Computed values

antifluorite magnesium silicide
functional: rSCAN
computed smallest direct gap: 2.437 eV
measured: smallest direct gap = 2.27 eV (antifluorite, E0 transition at k = 0, tentative assignment, electroreflectance)

Au2In3 in P6_3/mmc, #194
functional: DFT (PBEsol)
lowest optical phonon at the zone centre (negative if imaginary): 34.96 cm⁻¹

MoPt6Ni5 in Cmmm, #65, Cu replacing Pt (next to 2 Mo, 6 Ni and 4 Pt), 1 in 18
functional: HSEsol
remark: doubtful: the cells may be in different spin or electronic states, so their differences needn't come from the stated change
density of states within about 0.4 eV of the Fermi level: 0.398 states/eV per atom
spin polarisation near the Fermi level: -12.13 %
net spin moment of the cell: 15.51 μB
largest spin moment on one atom: 1.298 μB

Rb2Cd5As4 in Cmcm, #63, In replacing Cd (site 3 of 3), 1 in 20
functional: vdW-DF2
substitution energy: 0.08 eV

K2Li2RhO4 in C2/m, #12, Na replacing Li, 25% Na
functional: SCAN
net spin moment of the cell: 2 μB
largest spin moment on one atom: 0.619 μB

Y3Se2S2 in C2/m, #12, (001) slab, 13.6 Å film
functional: MACE-MPA-0 (machine-learned potential)
surface energy: 0.48 J/m²

Pt5Ni in Cmmm, #65, (010) slab, 11.6 Å film
functional: HSE06 hybrid DFT
computed band gap: 0.00 eV

In5GaAs3Sb3 in Cm, #8, neutral Ga self-interstitial, 36-atom cell, from the pure elements
functional: HSE06 hybrid DFT
remark: doubtful: it includes the strain energy of another functional's geometry
formation energy: 1.66 eV